First-principles data

a-SiO2 (normal density, bond-switching model), one Ar atom | transition-state theory on rev-vdW-DF2 on r²SCAN+rVV10 geometries (remark: the same calculation in r2SCAN+rVV10 missed its lab check on average over such films; the glass is a bond-switching model; uncertain by an order of magnitude or more; this model of silica is too open, and so too permeable) | log10 permeability in mol/(m s Pa) at 25 °C (dilute-gas limit, median of 5 cells) -32.2 | log10 permeability in mol/(m s Pa) at 200 °C (dilute-gas limit, median of 5 cells) -25.6 | log10 permeability in mol/(m s Pa) at 400 °C (dilute-gas limit, median of 5 cells) -22.2 | log10 permeability in mol/(m s Pa) at 900 °C (dilute-gas limit, median of 5 cells) -18.7
amorphous H12Si108 (a-Si:H, 10 at.% H), one CO molecule | transition-state theory on PBE0-D3(BJ) on r²SCAN+rVV10 geometries (remark: not checked against measurements; a learned potential made the glass; for the intact gas, which may also react with the glass; may be too low, as a cell with no path isn't counted; uncertain by an order of magnitude or more; a real film may be far more permeable; in some cells the gas is partly an ion, which semilocal DFT favours) | log10 permeability in mol/(m s Pa) at 25 °C (dilute-gas limit, median of 2 cells) -46.1 | log10 permeability in mol/(m s Pa) at 200 °C (dilute-gas limit, median of 2 cells) -34.9 | log10 permeability in mol/(m s Pa) at 400 °C (dilute-gas limit, median of 2 cells) -29.1
Si27C18O45H54 supercell representing low-k OSG (SiCOH) with 2 terminal methyls per 3 Si, one Kr atom, at the bottleneck of one simulation cell, centered 1.78 Å from the nearest atom of the unperturbed glass, shortest guest–host contact Kr···H 2.72 Å | transition-state theory on r²SCAN+rVV10 (remark: not checked against measurements; the glass is a bond-switching model; one of the path's saddles is unconfirmed, so the barrier may be too low; uncertain by an order of magnitude or more; a real film may be far more permeable) | common logarithm of that cell's permeation coefficient in mol/(m s Pa) for a dilute gas at 25 °C -18.5 | common logarithm of that cell's permeation coefficient in mol/(m s Pa) for a dilute gas at 200 °C -16.8 | common logarithm of that cell's permeation coefficient in mol/(m s Pa) for a dilute gas at 400 °C -15.9
amorphous SiN:H network in which H makes up 20% of the atoms (Si44N62H26 cell), one NH3 molecule | transition-state theory on rev-vdW-DF2 on r²SCAN+rVV10 geometries (remark: not checked against measurements; the glass is a bond-switching model; for the intact gas, which may also react with the glass; uncertain by an order of magnitude or more; a real film may be far more permeable; in some cells a lower path may be missing) | log10 permeability in mol/(m s Pa) at 200 °C (dilute-gas limit, median of 5 cells) -36.4 | log10 permeability in mol/(m s Pa) at 400 °C (dilute-gas limit, median of 5 cells) -30.5
amorphous C96H54 (a-C:H, [H] = 36 at.%), one Ne atom, at the bottleneck of one simulation cell, centered 1.65 Å from the nearest atom of the unperturbed glass, shortest guest–host contact Ne···H 1.85 Å | transition-state theory on r²SCAN+rVV10 (remark: not checked against measurements; the glass is a bond-switching model; uncertain by an order of magnitude or more; a real film may be far more permeable) | common logarithm of that cell's permeation coefficient in mol/(m s Pa) for a dilute gas at 25 °C -27.6 | common logarithm of that cell's permeation coefficient in mol/(m s Pa) for a dilute gas at 200 °C -22.6 | common logarithm of that cell's permeation coefficient in mol/(m s Pa) for a dilute gas at 400 °C -20.0
amorphous sp²-BN, one Xe atom, at the diffusion-path bottleneck for a single cell, surrounding ring of 9 B and 9 N, nearest atom of the undisturbed glass 1.52 Å from the centre, closest gas–glass pair Xe–B at 2.63 Å | transition-state theory on r²SCAN+rVV10 (remark: not checked against measurements; the glass is a bond-switching model; bonds of the glass change; uncertain by an order of magnitude or more; a real film may be far more permeable) | common logarithm of that cell's permeation coefficient in mol/(m s Pa) for a dilute gas at 25 °C -95.5 | common logarithm of that cell's permeation coefficient in mol/(m s Pa) for a dilute gas at 200 °C -65.5 | common logarithm of that cell's permeation coefficient in mol/(m s Pa) for a dilute gas at 400 °C -50.3
hydrogenated amorphous silicon carbonitride (SiCN:H) with 39% H (modelled as Si36N22C28H54), one H2O molecule, at one cell's bottleneck, centred 2.03 Å from the nearest atom of the undisturbed glass, closest contact H to H 1.46 Å | transition-state theory on r²SCAN+rVV10 (remark: not checked against measurements; the glass is a bond-switching model; for the intact gas, which may also react with the glass; uncertain by an order of magnitude or more; a real film may be far more permeable) | common logarithm of that cell's permeation coefficient in mol/(m s Pa) for a dilute gas at 200 °C -13.4 | common logarithm of that cell's permeation coefficient in mol/(m s Pa) for a dilute gas at 400 °C -13.8
non-crystalline Si4O5N2, one H2O molecule | transition-state theory on rev-vdW-DF2 on r²SCAN+rVV10 geometries (remark: not checked against measurements; a learned potential made the glass; for the intact gas, which may also react with the glass; uncertain by an order of magnitude or more; a real film may be far more permeable; in some cells a lower path may be missing, or the top is approximate, as no saddle converged) | log10 permeability in mol/(m s Pa) at 200 °C (dilute-gas limit, median of 5 cells) -24.6 | log10 permeability in mol/(m s Pa) at 400 °C (dilute-gas limit, median of 5 cells) -21.8 | log10 permeability in mol/(m s Pa) at 900 °C (dilute-gas limit, median of 5 cells) -18.9
fluorine-doped silicate glass (SiOF) with 7 at% F (Si36F8O68 supercell), one HF molecule | transition-state theory on r²SCAN+rVV10 (remark: not checked against measurements; the glass is a bond-switching model; may hold only below about 10^4 Pa; uncertain by an order of magnitude or more; a real film may be far more permeable; in some cells the gas only turns or shifts at the saddle) | log10 permeability in mol/(m s Pa) at 25 °C (dilute-gas limit, median of 5 cells) -13.5
amorphous TiO2, one Ar atom, at one cell's bottleneck, in a ring of 5 Ti and 5 O atoms, centred 1.46 Å from the nearest atom of the undisturbed glass, closest contact Ar to O 2.40 Å | transition-state theory on r²SCAN+rVV10 (remark: not checked against measurements; a learned potential made the glass; bonds of the glass change; a lower path may be missing; uncertain by an order of magnitude or more; a real film may be far more permeable) | common logarithm of that cell's permeation coefficient in mol/(m s Pa) for a dilute gas at 25 °C -87.9 | common logarithm of that cell's permeation coefficient in mol/(m s Pa) for a dilute gas at 200 °C -60.7 | common logarithm of that cell's permeation coefficient in mol/(m s Pa) for a dilute gas at 400 °C -47.0
non-crystalline HfSiO4, one N2 molecule | transition-state theory on rev-vdW-DF2 on r²SCAN+rVV10 geometries (remark: not checked against measurements; a learned potential made the glass; uncertain by an order of magnitude or more; a real film may be far more permeable; in some cells what the saddle joins is unconfirmed, or the top is approximate, as no saddle converged) | log10 permeability in mol/(m s Pa) at 25 °C (dilute-gas limit, median of 5 cells) -48.8 | log10 permeability in mol/(m s Pa) at 200 °C (dilute-gas limit, median of 5 cells) -36.4 | log10 permeability in mol/(m s Pa) at 400 °C (dilute-gas limit, median of 5 cells) -29.9 | log10 permeability in mol/(m s Pa) at 900 °C (dilute-gas limit, median of 5 cells) -23.3
amorphous SiOCN with 11% H (modelled as Si40O40N18C10H14), one Xe atom, at one cell's bottleneck, in a ring of 11 Si, 2 C, 2 N and 7 O atoms, centred 2.32 Å from the nearest atom of the undisturbed glass, closest contact Xe to H 2.56 Å | transition-state theory on r²SCAN+rVV10 (remark: not checked against measurements; the glass is a bond-switching model; may hold only below about 10^4 Pa; uncertain by an order of magnitude or more; a real film may be far more permeable) | common logarithm of that cell's permeation coefficient in mol/(m s Pa) for a dilute gas at 25 °C -32.8